TlBa2SbO6 in R-3 by r2SCAN meta-GGA → volume 14.9 A^3/atom
Y3Co2Se2 in R-3m by DFT-LDA (remark: the magnetic order is undecided) → magnetic moment per atom 0.06 μ_B/atom